Within PET-OMat-S (machine-learned potential), a tetragonal potassium manganese chloride(100) slab (P4/mbm, tetragonal) (10.3 Å film) (remark: not the ground state) is found to have a surface energy per unit area of 0.13 J/m².

Ag substituting for Rh in ScMnRh2 (P4/mmm) (1 in 16) was studied in r²SCAN+rVV10, where its mean density of states in a window of roughly ±0.4 eV centred on E_F equals 0.365 states/eV per atom, its spin polarization P close to the Fermi level equals 24.47 %, its cell spin magnetic moment equals 36.12 μ_B and its maximum local spin moment equals 4.066 μ_B.

The (100) surface of CoPdNi2 (I-4m2) (8.9 Å film) was studied in rMS-RPBEl (remark: doubtful: it includes the strain energy of another functional's geometry), where its surface energy per unit area equals 2.04 J/m².

Within vdW-DF2, a tetragonal Zn₂GaPN₄(100) slab (I4̄, tetragonal) (4.5 Å film) is found to have an ionisation energy of 5.89 eV.

Within HSE06, selenium-site tellurium (site 1 of 2) in a sheet of antimony triselenide (1 in 18) is found to have a calculated maximum gap around the Fermi energy of 1.667 eV and a calculated gap between the highest occupied and lowest unoccupied levels of 1.667 eV.

Within r2SCAN, a neutral Al-on-P antisite (next to 4 Al) in GaAl3P2As2 (P3m1) (32-atom cell, from the pure elements) (remark: doubtful) is found to have a defect formation energy of 4.33 eV.

Sb substituting for Si in BaUSi2O8 (Cmcm) (1 in 4) was studied in PBEsol, where its cell spin magnetic moment equals 1 μ_B and its maximum local spin moment equals 0.181 μ_B.

Within SevenNet-l3i5 (machine-learned potential), cadmium-site indium (site 2 of 2) in orthorhombic BeCd₃O₄ (Pmn2₁, orthorhombic) (1 in 12) is found to have an energy of substitution of -1.07 eV.

Phosphorus-site silicon (site 1 of 3) in monoclinic In₇N₃P₃As (Cm, monoclinic) (1 in 6) was studied in HSE06, where its mean density of states in a window of roughly ±0.4 eV centred on E_F equals 0.072 states/eV per atom.

a monoclinic Ca₄PtAu(001) slab (C2/c, monoclinic) (5.5 Å film) was studied in HSE06 (remark: doubtful: it includes the strain energy of another functional's geometry), where its surface energy per unit area equals 0.62 J/m².

Within HSE06, a hexagonal VCu₂(112̄0) slab (P6/mmm, hexagonal) (8.3 Å film) is found to have a work function Φ of 4.77 eV.

Within r2SCAN, a (110) film of VPd2Cu (about 8 Å thick, with Li for the outermost Cu) is found to have a mean density of states in a window of roughly ±0.2 eV centred on E_F of 0.925 states/eV per atom.

trigonal Co₅IrPd₆ (P3m1, trigonal) (middle pair) was studied in BEEF-vdW, where its mean density of states in a window of roughly ±0.4 eV centred on E_F equals 1.126 states/eV per atom, its spin polarization P close to the Fermi level equals -53.39 %, its cell spin magnetic moment equals 24.2 μ_B and its maximum local spin moment equals 1.989 μ_B.

A sheet of GeBiSbTe4 (Pm) (1 layer) was studied in HSE06, where its calculated E_g (direct) equals 0.803 eV. In the lab, bulk GeBiSbTe4 (trigonal, R-3m) shows a band gap of 0.2 eV.

Within PET-OMAD-S (machine-learned potential), tetragonal HfZr₂CN₂ (I4/mmm, tetragonal) is found to have a K_0 of 237 GPa.

The (11-20) surface of Co5Cu (P-6m2) (7.4 Å film) was studied in HSE06 (remark: doubtful: the run may have ended in a false, metastable or unconverged electronic or spin state), where its work function Φ equals 4.30 eV.

a monoclinic Pd₈AuZn₂(001) slab (C2/m, monoclinic) (5.9 Å film) was studied in HSE12, where its calculated VBM–CBM gap equals 0.00 eV.

A neutral platinum-on-vanadium antisite defect in orthorhombic VRuCoPt (Pmmm, orthorhombic) (32-atom cell, from the pure elements) was studied in r2SCAN, where its defect formation energy equals 2.16 eV.

The (010) surface of RuAgO4 (P-1) (9.6 Å film) was studied in HSE06 (remark: doubtful: it includes the strain energy of another functional's geometry), where its surface energy per unit area equals 0.18 J/m².

A neutral S vacancy (site 3 of 4) in CdS (R3m) (32-atom cell, Cd-rich) was studied in optB86b-vdW (remark: doubtful: it includes the strain energy of another functional's geometry), where its defect formation energy equals 1.37 eV.

The (010) surface of NbCo6Al5 (Cmmm) (18.3 Å film) was studied in HSE06, where its mean density of states in a window of roughly ±0.2 eV centred on E_F equals 0.308 states/eV per atom, its spin polarization P close to the Fermi level equals 9.95 % and its maximum local spin moment equals 1.436 μ_B.

La substituting for Mo in A15 Mo3Sn (Pm-3n) (8.33% La) was studied in r2SCAN, where its mean density of states in a window of roughly ±0.4 eV centred on E_F equals 0.571 states/eV per atom.

tetragonal CaY₂In₉ (P4/mmm, tetragonal) was studied in r²SCAN+SOC, where its mean density of states in a window of roughly ±0.4 eV centred on E_F equals 0.433 states/eV per atom.

Within AM05, neutral interstitial carbon in tetragonal NiAu₃ (P4/mmm, tetragonal) (32-atom cell) (remark: doubtful: the average over energy may be far from the value at the Fermi level itself, and can even change the other way) is found to have a mean density of states in a window of roughly ±0.4 eV centred on E_F of 0.579 states/eV per atom.